Sb-doped InGaZnO<sub>4</sub> (R3m, 25% of Ga sites substituted, 3.1×10²¹ cm⁻³), host crystal with unmixed Ga and Zn layers at its undoped r2SCAN lattice constants, regularly spaced neutral dopants, without spin-orbit effects by HSE06 on r2SCAN geometries (remark: not checked against measurements) -> mean energy of the Sb p level in the conduction band (above the valence band edge) 6.17 eV, bottom of the Sb p level in the conduction band (above the valence band edge) 6.15 eV, top of the Sb p level in the conduction band (above the valence band edge) 6.19 eV, filling of the Sb p level in the conduction band 0.0 %, share on Sb of the Sb p level in the conduction band 48 %